First-principles data

amorphous InGaZnO4, Ga atom (bonded to 4 O; 2.41 Å from the defect) at interstitial H (charge +1; as a hydroxyl; nearest metals Ga at 2.3 Å, Ga at 2.4 Å, Zn at 2.6 Å, Zn at 2.6 Å and Ga at 2.9 Å) / LAK on r2SCAN geometries (remark: such values missed their lab check; a learned potential made the glass) / gallium-71 quadrupolar coupling C_Q: 17.1 MHz